Calculations on Rb₂Mg₅As₄ (space group Cmcm, No. 63) with r²SCAN+rVV10 shifted to the HSE06 gap yield a calculated blueshift of the absorption onset from the bandgap of 0.06 eV, a direct-transition absorption onset at α = 10 × 10⁴ cm⁻¹ of 3.11 eV, a direct contribution to the absorption coefficient at 589 nm of 0.00 per μm and an ideal solar cell efficiency for a 0.5 μm thick absorber with direct absorption only of 18.2 %. With r²SCAN+U shifted to the HSE06 gap, we obtain for TiNbO₄ (space group I4₁md, No. 109) a calculated blueshift of the absorption onset from the bandgap of 0.24 eV, a direct-transition absorption onset at α = 10 × 10⁴ cm⁻¹ of 2.22 eV, a direct contribution to the absorption coefficient at 589 nm of 1.6 per μm and an ideal solar cell efficiency for a 0.5 μm thick absorber with direct absorption only of 22.6 %. Calculations on Au₇P₁₀I (space group P6̄2m, No. 189) with r²SCAN shifted to the HSE06 gap yield a calculated blueshift of the absorption onset from the bandgap of 0.38 eV, a direct-transition absorption onset at α = 10 × 10⁴ cm⁻¹ of 1.86 eV, a direct contribution to the absorption coefficient at 589 nm of 17 per μm and an ideal solar cell efficiency for a 0.5 μm thick absorber with direct absorption only of 24.4 %. Calculations on NaOsCl₆ (space group R3̄, No. 148) with r²SCAN+rVV10 shifted to the HSE06 gap yield a calculated blueshift of the absorption onset from the bandgap of 0.11 eV, a direct-transition absorption onset at α = 10 × 10⁴ cm⁻¹ of 2.40 eV, a direct contribution to the absorption coefficient at 589 nm of 0.00 per μm and an ideal solar cell efficiency for a 0.5 μm thick absorber with direct absorption only of 18.3 %. With r²SCAN shifted to the HSE06 gap, we obtain for ordered RuSb₁.₅P₀.₅ (space group Pm, No. 6) a calculated blueshift of the absorption onset from the bandgap of 0.64 eV, a direct-transition absorption onset at α = 10 × 10⁴ cm⁻¹ of 1.34 eV, a direct contribution to the absorption coefficient at 589 nm of 23 per μm and an ideal solar cell efficiency for a 0.5 μm thick absorber with direct absorption only of 5.2 %. With r²SCAN+rVV10 shifted to the HSE06 gap, we obtain for Ba₂MgSnSe₅ (space group Cmc2₁, No. 36) a calculated blueshift of the absorption onset from the bandgap of 0.09 eV, a direct-transition absorption onset at α = 10 × 10⁴ cm⁻¹ of 2.48 eV, a direct contribution to the absorption coefficient at 589 nm of 5.2 per μm and an ideal solar cell efficiency for a 0.5 μm thick absorber with direct absorption only of 21.6 %. With r²SCAN+rVV10 shifted to the HSE06 gap, we obtain for Ag₃InGa₈Se₁₄ (space group Cm, No. 8) a calculated blueshift of the absorption onset from the bandgap of 0.14 eV, a direct-transition absorption onset at α = 10 × 10⁴ cm⁻¹ of 2.96 eV, a direct contribution to the absorption coefficient at 589 nm of 0.00 per μm and an ideal solar cell efficiency for a 0.5 μm thick absorber with direct absorption only of 9.3 %. With r²SCAN+U shifted to the HSE06 gap, we obtain for LiMo₂O₄ (space group C2/c, No. 15) a calculated blueshift of the absorption onset from the bandgap of 0.08 eV, a direct-transition absorption onset at α = 10 × 10⁴ cm⁻¹ of 1.97 eV, a direct contribution to the absorption coefficient at 589 nm of 7.4 per μm and an ideal solar cell efficiency for a 0.5 μm thick absorber with direct absorption only of 28.8 %. Calculations on C₂₆H₁₈I₂N₂Pd (space group P1̄, No. 2) with r²SCAN+rVV10 shifted to the HSE06 gap yield a calculated blueshift of the absorption onset from the bandgap of 0.13 eV, a direct-transition absorption onset at α = 10 × 10⁴ cm⁻¹ of 2.82 eV, a direct contribution to the absorption coefficient at 589 nm of 0.00 per μm and an ideal solar cell efficiency for a 0.5 μm thick absorber with direct absorption only of 8.6 %. Calculations on AmGeO (space group R3̄m, No. 166) with r²SCAN shifted to the HSE06 gap yield a calculated blueshift of the absorption onset from the bandgap of 0.37 eV, a direct-transition absorption onset at α = 10 × 10⁴ cm⁻¹ of 1.53 eV, a direct contribution to the absorption coefficient at 589 nm of 26 per μm and an ideal solar cell efficiency for a 0.5 μm thick absorber with direct absorption only of 22.0 %. Calculations on Li₂MgZnAs₂ (space group P4̄m2, No. 115) with r²SCAN shifted to the HSE06 gap yield a calculated blueshift of the absorption onset from the bandgap of 0.03 eV, a direct-transition absorption onset at α = 10 × 10⁴ cm⁻¹ of 2.81 eV, a direct contribution to the absorption coefficient at 589 nm of 3.6 per μm and an ideal solar cell efficiency for a 0.5 μm thick absorber with direct absorption only of 25.4 %. Calculations on orthorhombic perovskite NdTiO₃ with r²SCAN+U shifted to the HSE06 gap (remark: 4f levels left out) yield a calculated blueshift of the absorption onset from the bandgap of 0.38 eV, a direct-transition absorption onset at α = 10 × 10⁴ cm⁻¹ of 2.56 eV, a direct contribution to the absorption coefficient at 589 nm of 0.033 per μm and an ideal solar cell efficiency for a 0.5 μm thick absorber with direct absorption only of 13.3 %. With r²SCAN+rVV10 shifted to the HSE06 gap, we obtain for NaTlAc₂Te₄ (space group P2/m, No. 10) a calculated blueshift of the absorption onset from the bandgap of 0.81 eV, a direct-transition absorption onset at α = 10 × 10⁴ cm⁻¹ of 3.08 eV, a direct contribution to the absorption coefficient at 589 nm of 0.00 per μm and an ideal solar cell efficiency for a 0.5 μm thick absorber with direct absorption only of 8.1 %. With r²SCAN+U+rVV10 shifted to the HSE06 gap, we obtain for CsRbCo₂Br₈ (space group P1̄, No. 2) a calculated blueshift of the absorption onset from the bandgap of 0.03 eV, a direct-transition absorption onset at α = 10 × 10⁴ cm⁻¹ of 2.28 eV, a direct contribution to the absorption coefficient at 589 nm of 0.00 per μm and an ideal solar cell efficiency for a 0.5 μm thick absorber with direct absorption only of 17.8 %. With r²SCAN+U+rVV10 shifted to the HSE06 gap, we obtain for CrTiBr₆ (space group C2/c, No. 15) a calculated blueshift of the absorption onset from the bandgap of 0.08 eV, a direct-transition absorption onset at α = 10 × 10⁴ cm⁻¹ of 3.32 eV, a direct contribution to the absorption coefficient at 589 nm of 0.00 per μm and an ideal solar cell efficiency for a 0.5 μm thick absorber with direct absorption only of 13.2 %. With r²SCAN+rVV10 shifted to the HSE06 gap, we obtain for Cs4CeSm3S8 (space group R-3m) (remark: 4f levels left out) a calculated blueshift of the absorption onset from the bandgap of 2.28 eV, a direct-transition absorption onset at α = 10 × 10⁴ cm⁻¹ of 5.16 eV, a direct contribution to the absorption coefficient at 589 nm of 0.00 per μm and an ideal solar cell efficiency for a 0.5 μm thick absorber with direct absorption only of 3.0 %.